## alpha-PbO2-type calcium chloride, Sc-for-Ca substitution (ScCa), 1/8 substitution
DFT-HSE06 results
remark: doubtful: the cell isn't fully relaxed
calculated maximum bandgap in the neighbourhood of the Fermi energy: 4.674 eV
calculated electronic gap between occupied and empty levels: 2.123 eV
total spin magnetic moment of the cell: 1 μ_B
maximum atom-resolved spin moment: 0.771 μ_B
experimental value: undoped CaCl2 (Pnnm): band gap = 10.5 eV (single crystal, XPS and quantum yield)

## LiNbO3-type zinc metatitanate [R3c]
DD-RSH-CAM results
calculated maximum bandgap in the neighbourhood of the Fermi energy: 5.888 eV
calculated electronic gap between occupied and empty levels: 5.888 eV
experimental value: ZnTiO3 (R-3): band gap = 3.1 eV

## copper antimony disulfide (CuSbS2) [P-1]
DFT-HSE06 results
calculated maximum bandgap in the neighbourhood of the Fermi energy: 1.899 eV
calculated electronic gap between occupied and empty levels: 1.899 eV
experimental value: CuSbS2 (Pnma): band gap = 1.5 eV (approximate)

## CuHgF5 [C2/m], Cd substituting for Hg, 1 in 4
r2SCAN+D3(BJ)-ATM results
calculated maximum bandgap in the neighbourhood of the Fermi energy: 1.568 eV
calculated electronic gap between occupied and empty levels: 0.724 eV